DFT results

Calculations on GaFeNiO4 [Imma] with r2SCAN+U yield a magnetic moment at the Ni site of -1.63 μB and a magnetic moment at the Fe site of 3.78 μB.
With r2SCAN, we obtain for MgYLa [I4mm] a magnetic moment at the La site of 0.19 μB, a magnetic moment at the Y site of 0.21 μB and a magnetic moment at the Mg site of -0.05 μB.